Calculated properties

We ran isotropic Eliashberg theory in PBEsol on TlPbSe₂ (P4/mmm, #123) and found that its superconducting temperature by isotropic Eliashberg theory is 7.9 K.